Calculated properties

YbCuTeF (P4/nmm) | r²SCAN | net magnetic moment μ 0.00 μ_B/atom
TiNi4As2 (P42/mnm), double counting: fixed, kelvin: 600 | PBEsol+DMFT at 600 K with a fixed double counting | magnetic-ion contribution to the states at the poorer edge of the DMFT gap (0 if there is no gap or a wide band sets it) 0.0 %
FeCoAs (P4/nmm) | r²SCAN | cell volume per atom 13.6 Å³/atom
TiNbMo (P-3m1) | GGA-PBE | net magnetic moment μ 0.00 μ_B/atom
V2Ni7Si (C2/m) | GGA-PBE | crystallographic density Dx 7.99 g/cm^3 | energy above the lowest-energy combination of other phases 23 meV per atom | cohesion energy 5.18 eV atom⁻¹ | N(EF) 0.59 per eV per atom
BeIn2S4 (I-4) | DD-r2SCANH with spin-orbit coupling | Eg^dir − Eg (DD-r2SCANH) 0.00 eV
Sc3CoSi3 (C2/m) | r²SCAN | crystallographic density Dx 3.97 g/cm^3 | energy above the lowest-energy combination of other phases -4 meV per atom | cohesion energy 5.24 eV atom⁻¹ | N(EF) 0.44 per eV per atom
LiEuAlF6 (F-43m) | r2SCAN+rVV10 | net magnetic moment μ 0.78 μ_B/atom
ordered Mg0.75Cd0.25S (P-43m) | r²SCAN | ΔEf -1.44 eV atom⁻¹
SrSO4 (Pmn21) | r2SCAN+rVV10 | crystallographic density Dx 3.56 g/cm^3 | energy above the lowest-energy combination of other phases 50 meV per atom | cohesion energy 5.17 eV atom⁻¹; vs expt.: SrSO4 (α, rhombic, Pnma): density 3.96 g/cm³ (293 K)
chalcopyrite AgInS2 (I-42d) | r²SCAN | net magnetic moment μ 0.00 μ_B/atom
InAlF4 (P4/mbm) | r²SCAN | cell volume per atom 13.7 Å³/atom
RbKCoO3 (P21/m) | r2SCAN+U | calculated minimum direct band gap 1.85 eV
ZnAl2Se4 (Fd-3m) | HSE06+D3 | net magnetic moment μ 0.00 μ_B/atom
CaBe2P2 (P-3m1) | diffusion Monte Carlo on cohesion (with LDA's fixed nodes) | atomisation energy per atom calculated with diffusion QMC 3.85 eV atom⁻¹
YFe4Al8 (I4/mmm) | GGA-PBE | crystallographic density Dx 4.61 g/cm^3 | energy above the lowest-energy combination of other phases -33 meV per atom | cohesion energy 4.38 eV atom⁻¹ | N(EF) 0.47 per eV per atom